* non-crystalline InGaZnO4 formed by cooling at 270 kelvin per picosecond, O atom (bonded to 1 In and 2 Ga at 1.90 to 2.17 Å), quenched structure 5, no defects: r²SCAN (remark: such values missed their lab check; a learned potential made the glass) ¹⁷O quadrupolar coupling constant C_Q 3.56 MHz, EFG asymmetry parameter η 0.69
* a-InGaZnO (In:Ga:Zn = 1:1:2), O atom (bonded to 2 In and 2 Zn at 1.94 to 2.07 Å), quenched structure 4, no defects: LAK on r2SCAN geometries (remark: such values missed their lab check; a learned potential made the glass) ¹⁷O quadrupolar coupling constant C_Q -1.35 MHz
* a-InGaZnO (In:Ga:Zn = 4:2:3), O atom (bonded to 2 In, 1 Ga and 1 Zn at 1.89 to 2.32 Å), quenched structure 2, no defects: HSE06 on r2SCAN geometries (remark: such values missed their lab check; a learned potential made the glass) ¹⁷O quadrupolar coupling constant C_Q -3.63 MHz
* indium zinc oxide (amorphous, 1 In per 5 Zn), O atom (bonded to 4 Zn; 3.03 Å from the defect) at an O vacancy holding one H (charge -1; as H on metal; the missing O was bonded to 1 In and 3 Zn; nearest metals Zn at 1.8 Å, Zn at 2.2 Å, In at 2.3 Å, Zn at 2.5 Å and Zn at 3.1 Å): LAK on r2SCAN geometries (remark: such values missed their lab check; a learned potential made the glass; it may ionize in a larger cell; metals trap two of the electrons, and in HSE06 such forms are almost never as stable as charge +1) ¹⁷O quadrupolar coupling constant C_Q 2.17 MHz
* amorphous In-Ga-Zn oxide (In:Ga:Zn = 3:1:2), O atom (bonded to 3 In and 1 Ga at 2.16 to 2.24 Å), defect-free, quenched sample 4: r²SCAN (remark: such values missed their lab check; a learned potential made the glass) ¹⁷O quadrupolar coupling constant C_Q 3.95 MHz, EFG asymmetry parameter η 0.29
* a-InGaZnO (In:Ga:Zn = 2:1:1), O atom (bonded to 2 In and 1 Ga; 2.46 Å from the defect) at interstitial H (charge -1; as a hydroxyl; nearest metals Zn at 2.4 Å, Zn at 2.5 Å, In at 2.6 Å, In at 2.8 Å and In at 3.0 Å): LAK on r2SCAN geometries (remark: such values missed their lab check; a learned potential made the glass; metals trap two of the electrons, and in HSE06 such forms are almost never as stable as charge +1) ¹⁷O quadrupolar coupling constant C_Q 4.12 MHz
* indium gallium oxide (amorphous, 1 In per 1 Ga), O atom (bonded to 1 In and 2 Ga at 1.84 to 2.11 Å), quenched structure 1, no defects: r²SCAN (remark: such values missed their lab check; a learned potential made the glass) ¹⁷O quadrupolar coupling constant C_Q 5.22 MHz, EFG asymmetry parameter η 0.40